Simulation summary

Crystal	Space group	Theory	Result
Y5Fe2Ag	I4/mcm	r2SCAN	stiffness coefficient c11 81.0 GPa; stiffness coefficient c12 46.7 GPa; stiffness coefficient c13 43.8 GPa; stiffness coefficient c33 65.8 GPa; stiffness coefficient c44 15.7 GPa; stiffness coefficient c66 25.3 GPa
ZrP2Se6	P42/m	r2SCAN+rVV10 shifted to the HSE06 gap	long-wavelength refractive index 2.79; optical dielectric constant 7.81; refractive index at 589 nm 3.29; long-wavelength refractive-index anisotropy 0.359; birefringence at a wavelength of 589 nm 0.479; absorption threshold for vertical transitions at α = 1 μm⁻¹ 1.94 eV